Relaxed structures from a DFT study of Te on Ge's site at the 90° Shockley partial in Ge (Fd-3m)

They can include metastable forms and reference structures, such as a clean host or a free molecule. Learned potentials proposed many of the starting structures, and made any amorphous part.

The defect in the dipole's cell (Ge575Te, charge -2, net moment 1.2 μB), relaxed in r2SCAN:
576
Lattice="19.6782 -19.7375 0.0104 21.9969 19.7375 -0.0297 0 0 16.0607" pbc="T T T"
Ge 20.515 -16.858 0.023
Ge 22.794 -16.024 0.017
Ge 22.695 -13.569 0.012
Ge 15.753 -13.549 0.017
Ge 18.068 -12.729 0.017
Ge 24.971 -12.708 0.007
Ge 11.01 -10.302 0.017
Ge 18.025 -10.263 0.012
Ge 24.93 -10.271 0.003
Ge 20.343 -9.448 0.009
Ge 20.364 -6.986 0.008
Ge 29.522 -6.272 0.004
Ge 8.609 -6.151 0.008
Ge 15.724 -6.154 0.005
Ge 22.685 -6.167 0.003
Ge 29.481 -3.854 0.015
Ge 15.823 -3.685 0.004
Ge 22.784 -3.706 0
Ge 36.286 -3.738 0.022
Ge 3.826 -2.884 0.021
Ge 18.194 -2.874 0.004
Ge 25.108 -2.886 -0.005
Ge 18.512 -0.422 0.006
Ge 38.281 -0.416 0.001
Ge 1.148 0.415 0.043
Ge 20.845 0.419 -0.01
Ge 35.952 0.429 -0.008
Ge 7.678 2.914 -0.005
Ge 21.157 2.871 -0.003
Ge 35.55 2.882 -0.001
Ge 14.359 3.021 0.014
Ge 30.684 3.482 0.044
Ge 23.509 3.693 -0.001
Ge 37.859 3.723 -0.006
Ge 16.66 3.772 0
Ge 30.683 6.015 0.016
Ge 16.72 6.209 0
Ge 23.616 6.155 -0.005
Ge 33.016 6.93 -0.002
Ge 19.025 7.015 -0.005
Ge 25.962 6.957 -0.001
Ge 25.986 9.429 -0.006
Ge 19.042 9.464 -0.002
Ge 28.321 10.24 0.007
Ge 14.449 10.271 0.009
Ge 21.348 10.285 -0.009
Ge 14.415 12.708 0.035
Ge 21.309 12.743 -0.008
Ge 28.29 12.723 -0.008
Ge 16.695 13.551 0.002
Ge 23.616 13.561 -0.011
Ge 23.518 16.021 -0.009
Ge 18.874 16.855 -0.001
Ge 31.793 -3.153 0.08
Ge 3.508 -0.418 0.086
Ge 7.952 0.447 0.07
Te 31.416 -0.515 0.198
Ge 13.915 0.644 0.272
Ge 11.6 0.651 1.306
Ge 11.044 3.004 1.84
Ge 12.19 -6.086 1.948
Ge 12.228 -3.581 1.873
Ge 8.72 7.069 1.935
Ge 17.059 -16.843 2.034
Ge 19.352 -16.014 2.032
Ge 19.24 -13.557 2.025
Ge 26.129 -13.528 2
Ge 14.561 -12.739 2.029
Ge 21.539 -12.738 2.019
Ge 14.527 -10.261 2.016
Ge 21.493 -10.284 2.015
Ge 28.375 -10.246 1.979
Ge 23.791 -9.457 2.013
Ge 30.691 -9.488 1.998
Ge 9.84 -9.447 2.027
Ge 16.858 -9.438 2.024
Ge 30.667 -7.068 2.008
Ge 16.878 -6.965 2.024
Ge 23.803 -7.012 2.012
Ge 9.84 -6.937 2.011
Ge 19.218 -6.158 2.02
Ge 26.104 -6.207 2.002
Ge 26.173 -3.769 2.002
Ge 5.03 -3.697 2.033
Ge 19.319 -3.694 2.022
Ge 28.456 -2.953 2.029
Ge 21.665 -2.872 2.011
Ge 35.158 -2.891 2.034
Ge 7.35 -2.833 2.043
Ge 14.667 -2.814 1.991
Ge 21.947 -0.417 1.997
Ge 34.869 -0.434 2.015
Ge 17.482 0.428 2.036
Ge 24.315 0.395 1.953
Ge 39.385 0.431 2.003
Ge 24.668 2.845 1.991
Ge 4.273 2.884 2.018
Ge 17.721 2.885 2.01
Ge 27.074 3.617 1.987
Ge 20.043 3.709 2.006
Ge 34.314 3.665 2.017
Ge 6.517 3.767 1.982
Ge 13.273 3.901 1.994
Ge 27.14 6.099 1.991
Ge 34.236 6.139 2.007
Ge 20.148 6.167 2.001
Ge 13.3 6.307 2.005
Ge 29.509 6.878 2.026
Ge 15.606 7.048 2.006
Ge 22.47 6.992 2
Ge 29.517 9.393 2.005
Ge 15.604 9.478 2.014
Ge 22.499 9.454 1.999
Ge 17.897 10.295 2.003
Ge 24.823 10.271 1.998
Ge 17.853 12.741 2.006
Ge 24.793 12.74 1.998
Ge 20.144 13.566 2
Ge 27.115 13.569 2
Ge 20.042 16.019 2
Ge 22.326 16.85 1.995
Ge 22.028 19.314 2.003
Ge 32.946 -6.221 2.058
Ge 32.913 -3.778 2.144
Ge 28.992 -0.566 2.055
Ge 15.171 -0.383 2.079
Ge 4.679 0.432 2.092
Ge 31.993 2.758 2.068
Ge 7.09 -0.359 2.197
Ge 32.523 0.329 2.452
Ge 11.743 -0.359 3.606
Ge 11.123 -2.766 3.91
Ge 27.677 0.314 3.924
Ge 9.892 3.856 3.862
Ge 9.876 6.279 3.92
Ge 20.522 -16.852 4.04
Ge 22.8 -16.014 4.036
Ge 15.759 -13.554 4.036
Ge 22.694 -13.563 4.028
Ge 18.072 -12.732 4.035
Ge 24.98 -12.733 4.019
Ge 11.008 -10.309 4.031
Ge 18.029 -10.269 4.028
Ge 24.933 -10.291 4.016
Ge 20.346 -9.453 4.025
Ge 27.224 -9.472 3.997
Ge 13.336 -9.428 4.017
Ge 20.368 -6.993 4.023
Ge 27.216 -7.049 4.008
Ge 13.345 -6.925 3.989
Ge 29.524 -6.311 4.017
Ge 22.684 -6.167 4.019
Ge 8.676 -6.066 4.029
Ge 15.706 -6.127 4.031
Ge 29.521 -3.915 4.003
Ge 22.783 -3.71 4.017
Ge 36.304 -3.732 4.033
Ge 15.778 -3.646 4.036
Ge 8.666 -3.544 4.02
Ge 3.797 -2.891 4.031
Ge 18.171 -2.86 4.032
Ge 25.101 -2.893 4.007
Ge 3.48 -0.425 4.038
Ge 25.349 -0.438 3.984
Ge 38.318 -0.415 4.023
Ge 1.153 0.422 4.024
Ge 20.849 0.417 4.035
Ge 35.993 0.421 3.992
Ge 28.196 2.743 4.005
Ge 14.299 2.912 3.975
Ge 21.166 2.87 4.01
Ge 35.561 2.87 4.023
Ge 7.629 3.013 4.016
Ge 16.609 3.72 4.011
Ge 23.519 3.691 3.996
Ge 37.864 3.722 4.017
Ge 30.677 5.993 4.041
Ge 16.701 6.174 4.01
Ge 23.626 6.158 3.999
Ge 33.009 6.921 4.016
Ge 19.01 6.993 4.006
Ge 25.975 6.963 3.993
Ge 12.163 7.075 4.01
Ge 19.033 9.446 4.004
Ge 26.004 9.443 3.997
Ge 12.151 9.494 4.016
Ge 14.455 10.278 4.02
Ge 21.339 10.273 4.007
Ge 28.345 10.27 4.003
Ge 14.427 12.709 4.042
Ge 21.301 12.731 4.006
Ge 28.338 12.771 3.998
Ge 16.704 13.558 4.014
Ge 23.605 13.552 4.003
Ge 23.499 16.011 4.002
Ge 18.892 16.855 4.012
Ge 31.737 -2.978 4.14
Ge 18.482 -0.406 4.086
Ge 14.033 0.451 4.059
Ge 30.682 3.453 4.078
Ge 8.06 0.624 4.3
Ge 31.2 -0.587 4.458
Ge 10.367 0.64 5.342
Ge 28.938 -0.589 5.792
Ge 10.93 2.981 5.867
Ge 19.24 -13.56 6.046
Ge 26.127 -13.514 6.04
Ge 14.558 -12.741 6.04
Ge 21.54 -12.738 6.04
Ge 14.527 -10.264 6.022
Ge 21.494 -10.282 6.035
Ge 28.383 -10.26 5.998
Ge 9.836 -9.451 6.037
Ge 23.795 -9.455 6.024
Ge 30.683 -9.461 6.032
Ge 16.857 -9.444 6.033
Ge 16.881 -6.975 6.027
Ge 23.809 -7.007 6.026
Ge 30.671 -7.042 6.038
Ge 9.838 -6.945 6.033
Ge 19.22 -6.165 6.029
Ge 26.111 -6.196 6.014
Ge 12.184 -6.091 6.012
Ge 26.18 -3.758 6.016
Ge 5.015 -3.72 6.025
Ge 19.326 -3.703 6.027
Ge 12.211 -3.589 5.983
Ge 28.478 -2.977 5.986
Ge 21.669 -2.874 6.025
Ge 35.157 -2.896 6.028
Ge 7.314 -2.829 6.017
Ge 21.961 -0.421 6.031
Ge 34.91 -0.426 5.988
Ge 24.293 0.413 6.002
Ge 39.432 0.427 6.023
Ge 4.278 2.894 6.032
Ge 17.704 2.879 6.023
Ge 24.649 2.862 6.007
Ge 13.239 3.746 5.993
Ge 20.038 3.701 6.014
Ge 27.036 3.655 5.989
Ge 34.318 3.658 6.041
Ge 6.527 3.789 6.043
Ge 27.123 6.127 6.005
Ge 34.237 6.134 6.022
Ge 13.272 6.191 6
Ge 20.144 6.164 6.014
Ge 29.486 6.915 6.015
Ge 8.735 7.046 5.955
Ge 15.575 7.005 6.015
Ge 22.472 6.981 6.009
Ge 15.588 9.448 6.023
Ge 22.498 9.444 6.01
Ge 29.507 9.414 6.01
Ge 17.89 10.265 6.011
Ge 24.823 10.257 6.007
Ge 17.857 12.711 6.008
Ge 24.787 12.725 6.006
Ge 20.145 13.557 6.015
Ge 27.107 13.55 6.004
Ge 20.051 16.013 6.016
Ge 22.337 16.849 6.017
Ge 22.09 19.321 6.027
Ge 17.053 -16.852 6.06
Ge 19.348 -16.02 6.053
Ge 32.963 -6.237 6.064
Ge 32.927 -3.813 6.091
Ge 14.62 -2.813 6.069
Ge 6.809 -0.389 6.125
Ge 4.507 0.426 6.072
Ge 17.308 0.434 6.096
Ge 32.009 2.74 6.113
Ge 14.885 -0.344 6.2
Ge 32.566 0.304 6.322
Ge 10.225 -0.391 7.617
Ge 27.848 0.339 7.841
Ge 10.844 -2.804 7.917
Ge 9.894 3.839 7.908
Ge 22.705 -13.559 8.045
Ge 24.981 -12.693 8.039
Ge 11.006 -10.305 8.047
Ge 18.02 -10.269 8.046
Ge 24.947 -10.252 8.034
Ge 13.34 -9.456 8.03
Ge 20.34 -9.45 8.042
Ge 27.246 -9.433 8.005
Ge 13.368 -6.967 8.004
Ge 20.363 -6.988 8.041
Ge 27.258 -6.995 8.018
Ge 15.72 -6.156 8.036
Ge 22.685 -6.164 8.034
Ge 29.562 -6.189 8.036
Ge 8.607 -6.149 8.037
Ge 36.308 -3.782 8.009
Ge 8.522 -3.672 8.027
Ge 15.82 -3.686 8.035
Ge 22.786 -3.703 8.035
Ge 29.586 -3.746 8.027
Ge 18.19 -2.875 8.035
Ge 25.113 -2.877 8.018
Ge 18.51 -0.422 8.039
Ge 25.451 -0.428 7.97
Ge 38.338 -0.43 8.02
Ge 20.843 0.421 8.022
Ge 36.023 0.37 7.987
Ge 28.194 2.795 7.982
Ge 35.535 2.813 8.047
Ge 7.678 2.913 8.025
Ge 21.157 2.873 8.025
Ge 14.361 3.02 8.043
Ge 30.619 3.562 8.027
Ge 23.51 3.695 8.018
Ge 37.835 3.706 8.041
Ge 16.662 3.774 8.028
Ge 30.652 6.064 8.024
Ge 16.72 6.213 8.026
Ge 23.616 6.157 8.021
Ge 9.868 6.261 7.962
Ge 32.998 6.926 8.021
Ge 12.167 7.036 8.002
Ge 19.028 7.015 8.023
Ge 25.962 6.958 8.018
Ge 25.985 9.429 8.019
Ge 12.158 9.456 8.008
Ge 19.043 9.464 8.024
Ge 28.321 10.239 8.022
Ge 14.454 10.263 8.035
Ge 21.351 10.28 8.021
Ge 21.311 12.736 8.021
Ge 28.289 12.721 8.016
Ge 16.71 13.52 8.012
Ge 23.619 13.555 8.02
Ge 23.52 16.016 8.022
Ge 18.886 16.839 8.02
Ge 20.527 -16.855 8.06
Ge 22.803 -16.017 8.052
Ge 15.741 -13.567 8.053
Ge 18.058 -12.736 8.052
Ge 31.896 -2.981 8.142
Ge 3.828 -2.888 8.053
Ge 3.524 -0.42 8.127
Ge 1.174 0.418 8.094
Ge 7.949 0.446 8.102
Ge 14.423 12.694 8.057
Ge 13.918 0.643 8.302
Ge 32.461 -0.638 8.628
Ge 11.601 0.649 9.333
Ge 34.74 -0.615 9.808
Ge 12.227 -3.58 9.903
Ge 11.046 3.001 9.869
Ge 26.13 -13.53 10.03
Ge 21.542 -12.732 10.05
Ge 14.499 -10.301 10.044
Ge 21.501 -10.275 10.044
Ge 28.374 -10.251 10.007
Ge 30.686 -9.496 10.022
Ge 23.802 -9.44 10.042
Ge 30.671 -7.079 10.023
Ge 23.822 -6.989 10.039
Ge 9.838 -6.933 10.04
Ge 19.207 -6.169 10.05
Ge 26.13 -6.17 10.026
Ge 12.189 -6.084 9.978
Ge 26.213 -3.717 10.026
Ge 35.203 -3.004 10.036
Ge 21.655 -2.874 10.04
Ge 28.523 -2.914 10.046
Ge 14.666 -2.813 10.022
Ge 21.936 -0.417 10.034
Ge 28.728 -0.448 9.955
Ge 24.301 0.406 9.983
Ge 39.386 0.418 10.04
Ge 17.724 2.889 10.04
Ge 24.654 2.856 10.022
Ge 34.173 3.521 10.034
Ge 27.049 3.639 10.015
Ge 20.047 3.712 10.038
Ge 6.52 3.766 10.013
Ge 13.275 3.897 10.024
Ge 34.162 6.045 10.025
Ge 27.129 6.118 10.024
Ge 20.149 6.171 10.034
Ge 13.302 6.302 10.034
Ge 29.491 6.913 10.047
Ge 15.609 7.044 10.036
Ge 22.474 6.99 10.032
Ge 8.72 7.066 9.965
Ge 29.508 9.414 10.033
Ge 15.607 9.472 10.042
Ge 22.5 9.453 10.033
Ge 17.9 10.289 10.034
Ge 24.826 10.266 10.031
Ge 17.856 12.733 10.034
Ge 24.794 12.734 10.031
Ge 20.147 13.558 10.031
Ge 27.116 13.562 10.031
Ge 20.044 16.008 10.027
Ge 22.326 16.844 10.027
Ge 22.031 19.308 10.044
Ge 17.061 -16.856 10.062
Ge 19.353 -16.015 10.063
Ge 19.242 -13.558 10.055
Ge 14.505 -12.797 10.055
Ge 16.836 -9.463 10.054
Ge 9.836 -9.441 10.054
Ge 16.865 -6.983 10.054
Ge 32.959 -6.288 10.103
Ge 32.947 -3.873 10.132
Ge 5.031 -3.703 10.066
Ge 19.31 -3.701 10.052
Ge 7.35 -2.834 10.075
Ge 15.172 -0.383 10.112
Ge 4.685 0.431 10.133
Ge 17.482 0.431 10.068
Ge 31.701 2.754 10.101
Ge 4.278 2.882 10.051
Ge 7.093 -0.361 10.232
Ge 31.027 0.357 10.298
Ge 11.743 -0.359 11.635
Ge 11.123 -2.766 11.94
Ge 35.794 0.355 11.891
Ge 9.893 3.852 11.892
Ge 9.876 6.274 11.948
Ge 24.981 -12.731 12.047
Ge 24.935 -10.288 12.044
Ge 27.225 -9.469 12.022
Ge 13.332 -9.431 12.043
Ge 20.365 -6.998 12.049
Ge 27.217 -7.043 12.032
Ge 13.344 -6.927 12.017
Ge 29.526 -6.313 12.025
Ge 22.682 -6.167 12.045
Ge 29.541 -3.91 12.03
Ge 22.781 -3.709 12.04
Ge 25.101 -2.886 12.03
Ge 25.334 -0.429 12.021
Ge 38.201 -0.431 11.994
Ge 27.657 0.361 11.983
Ge 35.503 2.827 12.015
Ge 14.3 2.912 12.007
Ge 21.167 2.872 12.045
Ge 7.63 3.01 12.046
Ge 16.61 3.72 12.043
Ge 23.522 3.692 12.039
Ge 37.824 3.686 12.026
Ge 16.701 6.175 12.043
Ge 23.627 6.159 12.037
Ge 32.999 6.925 12.038
Ge 19.01 6.996 12.042
Ge 25.977 6.961 12.039
Ge 12.163 7.069 12.038
Ge 26.004 9.442 12.036
Ge 12.15 9.486 12.039
Ge 19.031 9.451 12.043
Ge 21.339 10.273 12.041
Ge 28.344 10.27 12.044
Ge 21.298 12.731 12.041
Ge 28.338 12.77 12.034
Ge 23.604 13.549 12.037
Ge 23.495 16.007 12.036
Ge 18.892 16.851 12.036
Ge 20.525 -16.855 12.068
Ge 22.801 -16.014 12.065
Ge 15.734 -13.583 12.055
Ge 22.696 -13.563 12.056
Ge 18.053 -12.75 12.059
Ge 11.005 -10.306 12.055
Ge 18.02 -10.283 12.055
Ge 20.339 -9.46 12.052
Ge 8.676 -6.066 12.06
Ge 15.703 -6.129 12.06
Ge 36.318 -3.762 12.067
Ge 15.776 -3.647 12.066
Ge 8.666 -3.544 12.051
Ge 31.771 -3.006 12.122
Ge 3.795 -2.896 12.064
Ge 18.166 -2.861 12.061
Ge 3.476 -0.429 12.075
Ge 18.48 -0.406 12.119
Ge 1.145 0.418 12.064
Ge 20.846 0.419 12.072
Ge 14.033 0.451 12.09
Ge 28.158 2.795 12.057
Ge 30.597 3.58 12.131
Ge 30.645 6.077 12.087
Ge 14.46 10.251 12.061
Ge 14.436 12.673 12.084
Ge 16.707 13.534 12.053
Ge 8.063 0.622 12.332
Ge 31.185 -0.652 12.545
Ge 10.369 0.639 13.374
Ge 28.909 -0.633 13.823
Ge 10.931 2.981 13.899
Ge 14.528 -10.26 14.048
Ge 28.378 -10.265 14.024
Ge 26.105 -6.204 14.04
Ge 12.185 -6.092 14.041
Ge 26.159 -3.764 14.042
Ge 12.212 -3.589 14.013
Ge 28.466 -3.027 14.014
Ge 7.314 -2.83 14.048
Ge 34.94 -0.463 14.022
Ge 39.335 0.413 14.021
Ge 13.239 3.747 14.025
Ge 20.038 3.702 14.048
Ge 34.33 3.688 14.044
Ge 13.271 6.192 14.031
Ge 20.144 6.165 14.047
Ge 34.239 6.157 14.043
Ge 8.733 7.042 13.982
Ge 22.471 6.982 14.045
Ge 22.498 9.446 14.045
Ge 24.822 10.259 14.043
Ge 24.787 12.726 14.04
Ge 27.107 13.55 14.039
Ge 20.138 13.565 14.049
Ge 22.329 16.851 14.048
Ge 22.031 19.318 14.042
Ge 17.036 -16.858 14.068
Ge 19.337 -16.029 14.071
Ge 19.233 -13.568 14.068
Ge 26.125 -13.517 14.068
Ge 14.563 -12.736 14.062
Ge 21.534 -12.744 14.065
Ge 21.49 -10.286 14.061
Ge 9.837 -9.452 14.069
Ge 23.791 -9.46 14.051
Ge 30.681 -9.47 14.054
Ge 16.859 -9.444 14.06
Ge 30.659 -7.052 14.056
Ge 16.882 -6.975 14.055
Ge 23.802 -7.011 14.052
Ge 9.839 -6.946 14.063
Ge 32.954 -6.258 14.093
Ge 19.221 -6.165 14.056
Ge 32.923 -3.827 14.089
Ge 5.014 -3.72 14.058
Ge 19.326 -3.703 14.053
Ge 21.67 -2.875 14.052
Ge 35.157 -2.923 14.066
Ge 14.621 -2.813 14.099
Ge 21.969 -0.422 14.063
Ge 4.509 0.426 14.101
Ge 17.305 0.434 14.127
Ge 24.306 0.409 14.056
Ge 32.672 0.422 14.085
Ge 32.006 2.822 14.086
Ge 4.277 2.893 14.062
Ge 17.705 2.878 14.055
Ge 24.65 2.859 14.055
Ge 27.039 3.644 14.074
Ge 6.526 3.787 14.072
Ge 27.126 6.121 14.058
Ge 29.485 6.923 14.089
Ge 15.576 7 14.052
Ge 15.59 9.441 14.066
Ge 29.505 9.42 14.062
Ge 17.886 10.272 14.054
Ge 17.85 12.721 14.059
Ge 20.042 16.023 14.052
Ge 6.81 -0.39 14.156
Ge 14.883 -0.344 14.232
Ge 10.228 -0.391 15.649
Ge 10.845 -2.804 15.948
Ge 9.893 3.841 15.938
Ge 27.228 -9.464 16.033
Ge 13.371 -6.964 16.033
Ge 27.217 -7.036 16.049
Ge 25.491 -0.442 16.012
Ge 27.92 0.245 16.013
Ge 28.23 2.722 16.041
Ge 9.867 6.263 15.992
Ge 12.165 7.041 16.033
Ge 12.154 9.462 16.04
Ge 13.347 -9.452 16.059
Ge 8.523 -3.673 16.057
